1. NbVAs2 (P21/m, monoclinic): r2SCAN ρ_calc 7.11 g/cm³, ΔE vs. competing phases 40 meV atom⁻¹, cohesion energy 4.90 eV per atom, Fermi-level density of states 0.33 per eV per atom
2. NiB3 (Fmmm): r2SCAN ρ_calc 4.94 g/cm³, ΔE vs. competing phases 226 meV atom⁻¹, cohesion energy 5.70 eV per atom, Fermi-level density of states 0.27 per eV per atom